Simulation summary

LiMg2RuH7 [P63/mmc] | DFT-r2SCAN | quadrupole coupling size (Mg) 2.39 MHz | highest NQR line (Mg) 0.718 MHz | field gradient Vzz (Ru) 0.07 ×10²¹ V/m² | field gradient's asymmetry (Ru) 0.00 | quadrupole coupling size (Ru) 0.776 MHz | highest NQR line (Ru) 0.233 MHz
O3Rb3SeV [R3c] | r2SCAN+rVV10 | nearest neighbours (V–O) 1.69 Å | nearest neighbours (V–Se) 2.39 Å | nearest neighbours (Rb–O) 2.85 Å
Y3Pd7Si4 [C2/m] | DFT-r2SCAN | mean Bader basin volume (Y) 14.4 Å³ | mean Bader basin volume (Pd) 19.2 Å³ | mean Bader basin volume (Si) 15.2 Å³
Cu2VSe4 [P-42m] | r2SCAN+rVV10 | mean Bader basin volume (Cu) 14.3 Å³ | mean Bader basin volume (V) 10.1 Å³ | mean Bader basin volume (Se) 30.6 Å³
Cl7Ga2K [Pna21] | r2SCAN+rVV10 | electrons per atom (filled shells, K 3p) 6.0 | band centre from the valence band top (filled shells, K 3p) -11.16 eV | electrons per atom (filled shells, Ga 4s) 0.9 | band centre from the valence band top (filled shells, Ga 4s) -7.41 eV | electrons per atom (filled shells, Ga 4p) 1.5 | electrons per atom (filled shells, Cl 3p) 5.4
B4VW2 [Immm] | DFT-r2SCAN | reflectance (450 nm) 52 % | reflectance (550 nm) 58 % | reflectance (633 nm) 63 % | reflectance (650 nm) 65 %
CuRuZn6 [Cmmm] | DFT-r2SCAN | nearest neighbours (Cu–Zn) 2.47 Å | nearest neighbours (Zn–Zn) 2.56 Å | nearest neighbours (Ru–Zn) 2.62 Å
SrY2O4 [Pnma] | DFT-r2SCAN | mean Bader charge (Sr) 1.57 e | mean Bader charge (Y) 2.18 e | mean Bader charge (O) -1.48 e